First-principles data

monoclinic Se4 Te1 Ti1 (space group C2/m); r2SCAN+rVV10; mean atoms-in-molecules (AIM) charge on Ti: 1.73 e; mean atoms-in-molecules (AIM) charge on Te: 0.93 e; mean atoms-in-molecules (AIM) charge on Se: -0.67 e